Ga-Zn-O in the amorphous phase (Ga:Zn at. ratio 2:1), 48 Ga atoms, defect-free, melt-quenched sample 5 by r2SCAN meta-GGA (remark: not checked against measurements; a learned potential made the glass) => initial-state ΔBE(Ga 1s), avg. of the 33 atoms bonded to 4 O vs. avg. of all Ga 0.01 eV, initial-state ΔBE(Ga 1s), avg. of the 15 atoms bonded to 5 O vs. avg. of all Ga -0.02 eV
amorphous oxide with a metal composition of In:Ga:Zn = 10:1:1, 6 Ga atoms, defect-free, melt-quenched sample 5 by r2SCAN meta-GGA (remark: not checked against measurements; a learned potential made the glass) => initial-state ΔBE(Ga 1s), avg. of the 5 atoms bonded to 4 O vs. avg. of all Ga 0.02 eV